| Crystal | Space group | Case | Method | Remark | Result |
|---|---|---|---|---|---|
| C2H3AgClN | P2_1/m | at 3 GPa | PBEsol+D3(BJ) | - | calculated smallest direct gap 3.081 eV |
| MgZn5S6 | C222 | -2% uniaxial strain along [001] | PET-OMAD-S+D3(BJ) (machine-learned potential) | - | atomic volume 19.1 Å3/atom |
| AlLu3O6 | Cmc2_1 | +3.6% biaxial strain in the (100) plane | PBEsol | - | calculated smallest direct gap 3.815 eV |
| RhAl2Cu2 | P4/m | -0.5% biaxial strain in the (001) plane | PET-MAD-S 1.6 (machine-learned potential) | doubtful: it relaxed to a cell whose proportions differ from the given one's by over 8% | atomic volume 12.7 Å3/atom |
| ordered Ta0.625Nb0.375N | Amm2 | - | HSE06 | - | DOS near EF (about ±0.4 eV) 0.122 states/eV per atom |
| Cu2RuTa | Pmmn | - | SevenNet-l3i5 (machine-learned potential) | - | shear modulus (VRH average) 46.83 GPa; E_Hill 130.0 GPa; Hill-averaged Poisson ratio 0.388; longitudinal sound speed in the polycrystalline material 4.573 km/s; aggregate shear-wave velocity VS 1.955 km/s; θD from elastic constants 273.8 K |
| ordered In0.2Ga0.6Al0.2Sb | Cm | - | r2SCAN | - | atomic volume 30.2 Å3/atom |
| SnSrSe2 | Cm | - | PBEsol | without LO-TO splitting | highest Γ-point phonon frequency 167 cm-1 |
| PtPd2Tl | P4/mmm | - | PBEsol | - | minimum optical phonon frequency ω_min at the Γ point (imaginary modes negative) 90.66 cm-1 |
| RuMnGdGe2 | I-4m2 | - | MACE-MPA-0 (machine-learned potential) | not the ground state | minimum optical phonon frequency ω_min at the Γ point (imaginary modes negative) 92.80 cm-1 |
| ordered MgTe0.2Se0.8 | Immm | +2% biaxial strain in the (100) plane | r2SCAN | - | calculated electronic band gap 1.25 eV |
| CuCoTi | I4mm | - | PBEsol+DMFT | - | calculated electronic band gap 0.00 eV |